At the ωB97X-D3(BJ) level, the gas-phase abstraction Pt(MeCp)(CH3)3 + O → Pt(MeCp)(CH2)(CH3)2 + OH shows a Hirshfeld charge q(Pt) in the first product of 0.49 e, an O-H bond length in the second product (bond formed by the reaction) of 0.98 Å, a Mayer bond order of the new O-H bond in the second product of 0.99 and a Hirshfeld charge on O in the second product of -0.17 e.